Crystal, Case, Method, Remark, Quadrupole coupling C_Q of ¹⁷O [MHz], Field-gradient asymmetry η
low-density amorphous InGaZnO₄ (5.24 g/cm³), "O atom (bonded to 1 Ga and 2 Zn; 2.95 Å from the defect) at an O vacancy (charge +2; the missing O was bonded to 1 In, 1 Ga and 1 Zn; nearest metals Zn at 2.2 Å, Ga at 3.0 Å, Zn at 3.4 Å, In at 3.4 Å and Zn at 3.4 Å)", r²SCAN, such values missed their lab check; a learned potential made the glass; the structure isn't a minimum in HSE06; includes a lasting rearrangement of the glass, 5.29, 0.28